DFT results

According to DFT (r2SCAN), Ru at the Σ5 (210)[001] symmetric tilt grain boundary in fcc Ir (one solute atom per 0.83 nm²) (remark: not checked against measurements; the fracture surfaces are metastable) has a free-surface segregation energy, ΔE_seg^FS, relative to substitutional solute in bulk Ir, for the lowest-energy site on either fracture surface (negative = segregation favored) of -0.04 eV.

At the DFT (r2SCAN) level, S at the Ir(111)/TiN(111) coincidence interface with Ti-terminated TiN (area per solute 1.02 nm², supercell with 16:13 surface cells, rotation angle 13.9°, in-plane strains in TiN of 0.8% and 0.8%) (remark: not checked against measurements; an idealized interface, with no sites tried inside the TiN; the conductor would break within itself first) shows a fracture-surface segregation energy of a solute in Ir, from a bulk substitutional site to the Ir fracture surface, negative if bound of -5.03 eV.